First-principles data

compound	symmetry	case	functional	remark	result
gas-phase reaction SiH3(GeH3) → SiH3 + GeH3	-	-	ωB97M-V//PBE0-D3(BJ)	-	bond dissociation enthalpy at 298 K 303.9 kJ mol⁻¹; Gibbs free energy change of the reaction at 298 K and 1 bar 258 kJ mol⁻¹; Gibbs free energy change of the reaction at 500 K and 1 bar 226 kJ mol⁻¹; Gibbs free energy change of the reaction at 700 K and 1 bar 196 kJ mol⁻¹
a regular Si-O bond near the interface of Si4O5N2 on Si(001)	-	0.7 Å into the Si from interface 1, total charge 0, reaction: Si-O + HF → Si-F + H-O	r²SCAN	one path at one site in one model; not checked against measurements	energy barrier from the initial state to the transition state 0.41 eV; activation energy for the reverse reaction, E$_a$,r 1.43 eV; energy of reaction (final minus initial state) -1.01 eV
gas-phase reaction between AlF$_3$ and SiH$_3$ yielding AlF$_2$ and SiH$_3$F by abstraction	-	-	ωB97X-D3(BJ)	-	bond length r(Al–F) (reactant 1, reacting bond) 1.64 Å; first-reactant Mayer bond order for the Al–F bond that undergoes reaction 1.15; Al Hirshfeld charge (first reactant) 0.86 e
one Ir atom on free-standing monolayer graphene with three missing atoms forming a trivacancy	-	-	r2SCAN+rVV10	this method missed its lab check	E$_{bind}$ at the most favourable binding site, free-atom reference, positive when bound 9.69 eV; energy at the most stable site relative to bulk Ir -2.11 eV; energy at the global minimum site vs. adatom on the pristine sheet -8.50 eV
Si	-	Mg$_{\mathrm{Si}}$ center, charge -1, spin 1/2, about C3v symmetry, nucleus: Si with 3 Si at 2.32 to 2.34 Å and 1 Mg at 2.51 Å, 4.17 Å from the atom with the most spin, mean of 3 alike	PBEsol on HSE06 geometries	-	site spin magnetisation (Voronoi-cell integration) 0.029 electrons
α-cristobalite SiO$_2$(101) with 4.9 single Si-OH groups per nm²	-	reaction O-BCl2* + H2O → O-BCl(OH)* + HCl (co-reactant's ligand exchange; following O-H* + BCl3 → O-BCl2* + HCl; the grafted B is bonded to one O of the surface), A = 1.63 nm² per surface cell	rev-vdW-DF2//r2SCAN+rVV10	not checked against measurements	adsorption energy before reaction (negative if bound) -0.85 eV; energy change on going from the separated reactants to the separated products -0.47 eV; energy change from the separated reactants to the separated products, at the energetically preferred site found -0.61 eV; product-complex energy relative to the separated reactants (products adsorbed, not yet desorbed) -0.87 eV; product desorption energy 0.40 eV
shorted TiC/KNbO$_3$/TiC ferroelectric capacitor (tetragonal P4mm film, all layers (001)-oriented)	-	16 cation planes thick, ending in NbO2 below and KO above, rock-salt TiC strained to fit the film, abrupt single-domain model, polarized away from the top interface, planes counted from the interface that the polarization points away from	r2SCAN+rVV10	not checked against measurements; the electrode is strained by up to 8.1%	polar cation–anion off-centring along the film normal in cation layer 13 0.02 Å; polar cation–anion off-centring along the film normal in cation layer 14 0.03 Å; polar cation–anion off-centring along the film normal in cation layer 15 0.01 Å; polar cation–anion off-centring along the film normal in cation layer 16 -0.05 Å
H-transfer step from adsorbed CH$_2$CNHCH to the Rh(111) surface, CH$_2$CNHCH* → CH$_2$CNHC* + H*	-	-	RPBE//rev-vdW-DF2	not checked against measurements	ΔE$_r$ (each adsorbed species calculated separately) 0.32 eV
a-In-Zn-O (cation ratio In:Zn = 1:3)	-	In atom (bonded to 5 O; 2.36 Å from the defect) at interstitial H (charge -1; as a hydroxyl; nearest metals Zn at 2.2 Å, In at 2.4 Å, Zn at 2.5 Å, In at 2.6 Å and Zn at 2.6 Å)	r²SCAN	not checked against measurements; a learned potential made the glass; it may ionize in a larger cell; metals trap two of the electrons, and in HSE06 such forms are almost never as stable as charge +1; includes a lasting rearrangement of the glass; without the cell's charged background, about 0.2 eV higher per unit of positive charge; with the core hole its sign may differ	initial-state chemical shift of the In 1s binding energy from its mean in the defect-free film -0.44 eV; initial-state In 1s core-level binding energy shift relative to the same atom in the defect-free structure 0.00 eV
F on N's site in a stack of orthorhombic Hf0.5Zr0.5O2 between TiN(111) electrodes with 5.6 more O per nm²	-	1.0 Å inside the electrode from interface 1, at a site bonded to 6 Ti, 6.3×10¹³ per cm²	HSE	one site in one model; run without spin; only its sign was checked against measurements	ΔΦ$_e$, positive for increasing effective work function 0.05 eV
gas-phase reaction Al(CH3CH(CH2)CH3)2F → AlH(CH3CH(CH2)CH3)F + CH3C(CH2)CH3	-	-	transition-state theory on CCSD(T)//PBE0-D3(BJ) with Lindemann falloff	the same calculation in ωB97M-V missed its lab check on main-group rates	log10 k (s⁻¹) at 300 °C in 100 Pa N$_2$ 1.4
amorphous InGaZnO4 of low density (5.24 g/cm³)	-	O atom (bonded to 2 In and 1 Ga at 1.80 to 2.11 Å), defect-free, quenched sample 1	r²SCAN	such values missed their lab check; a learned potential made the glass	oxygen-17 quadrupolar coupling C_Q 5.24 MHz; EFG asymmetry parameter η 0.40
distorted, bare (100) slab of cubic TaN	-	O atom (bonded to N, and to Ta of the surface) of intact adsorbed N2O, coverage = 0.65/nm2	r2SCAN+rVV10	the thin slab distorts; the surface is metastable, as it has a lower form; at best metastable, as a reacted form is lower	bond length d(O-N) 1.47 Å; oxygen–tantalum bond distance to the surface 1.97 Å; height above the topmost non-hydrogen atom of the adsorbate-free surface 1.6 Å
free pair of neutral beryllium and hafnium atoms	-	lowest state found, impact parameter b = 0, vs. E$_{cm}$	scalar-relativistic r2SCAN	not checked against measurements	distance of closest approach at 300 eV 0.574 Å; distance of closest approach at 1000 eV 0.3829 Å; distance of closest approach at 3000 eV 0.2451 Å
monoclinic HfO2	P21/c	S migration by the vacancy mechanism, path: the lowest for long-range travel within one plane, on O's site, paired with a vacancy of O, charge 0	GGA-PBEsol	not checked against measurements	migration barrier 2.71 eV
gas-phase dissociation BCl3(OMe2)⁻ (in loosely held pieces) → BCl2(OMe2) + Cl⁻	-	-	ωB97M-V//ωB97X-D3(BJ)	not checked against measurements	dissociation energy at 0 K 3.19 eV
gas-phase silylation Rh(EtCp)(chd) + SiH4 → Rh(SiH3)(chd) + EtCpH	-	EtCpH: 1-ethylcyclopentadiene, chd: 1,3-cyclohexadiene	PW6B95-D3(BJ)//ωB97X-D3(BJ)	not checked against measurements	298 K reaction enthalpy 195.3 kJ mol⁻¹
a-Ta$_2$O$_5$ with an OH site density of 4.7 sites/nm²	-	reaction C5H13O3Si* + H2O → C5H14O3Si + OH* at a full inhibitor layer of trimethoxy(propyl)silane (bound by Si(nPr)(OMe)3 + H* → SiC5H13O2* + CH4O; 1.6 per nm²), 1.27 nm² surface unit cell, gas-phase pressure of 10 Pa	transition-state theory on HSE06-D3(BJ)//r2SCAN+rVV10	r2SCAN+rVV10 missed its lab check on layers' densities and losses; one patch of a glass that a learned potential made; the slab has a lower form	Arrhenius parameter E$_a$ for the rate constant from the adsorbed state at 250 °C 1.12 eV; log10 of the first-order rate constant for reaction of the adsorbed species, in s⁻¹, at 250 °C 1.0; log10(k$_{rev}$/s⁻¹) at 250 °C 5.1; k$_B$ T² d ln k$_{des}$/dT for the gaseous product at 250 °C 1.62 eV; log10(k$_{des}$/s⁻¹) of the gaseous product at 250 °C 4.4; decadic logarithm of the reaction probability per incident molecule at 250 °C -11.4
free pair of neutral beryllium and copper atoms	-	lowest state found, impact parameter b = 0, vs. E$_{cm}$	scalar-relativistic MP2	not checked against measurements	distance of closest approach at 1000 eV 0.2947 Å; distance of closest approach at 3000 eV 0.1792 Å
GaN (wurtzite), Hf content 6.25% of cation sites, compensating cation vacancies 2.08% of cation sites	-	σ = 0, single SQS configuration, Ga$_{44}$Hf$_3$N$_{48}$	r²SCAN	not checked against measurements	static dielectric constant perpendicular to c at fixed strain 10.01; ε$_{zz}$ (static, z ∥ c) at constant strain 11.38
amorphous In-Ga-Zn oxide (In:Ga:Zn = 3:2:1)	-	In atom (bonded to 6 O; 3.88 Å from the defect) at an O vacancy (charge 0; the missing O was bonded to 2 In and 2 Ga; nearest metals In at 1.9 Å, Ga at 2.2 Å, In at 2.3 Å, Ga at 2.4 Å and In at 2.9 Å)	r²SCAN	not checked against measurements; a learned potential made the glass; with the core hole its sign may differ	initial-state chemical shift of the In 1s binding energy from its mean in the defect-free film -0.23 eV; initial-state In 1s core-level binding energy shift relative to the same atom in the defect-free structure 0.10 eV
gaseous SiF3(O2CH)⁺	-	doublet, cation of: trifluoro(formato)silane	ωB97X-D3(BJ)	-	F-Si-O bond angle (min.) 60 deg; max. bond angle F-Si-O 121 deg; θ_O-Si-O 43 deg
α-quartz GeO2	P3121	vacancy of O next to interstitial H, charge 0, spin 1/2, about C1 symmetry, nucleus: O with 2 Ge at 1.73 to 1.78 Å, 3.97 Å from the atom with the most spin	HSE	this charge is never the stable one	atomic p spin population ρ$_p$ (PAW sphere) 0.048 electrons
GaN(10-10) terminated by Ga–NH$_2$ and N–H groups (one per surface Ga and N, respectively)	-	reaction N-GaMe2* + NH2 → N-GaMe(CH2)* + NH3 (hydrogen abstraction by a radical; following N-H* + GaMe3 → N-GaMe2* + CH4; the grafted Ga is bonded to one N and one NH2 of the surface), in-plane supercell area of 0.99 nm²	r2SCAN+rVV10	not checked against measurements; no other adsorption site was searched	reactant adsorption energy (negative if bound) -0.23 eV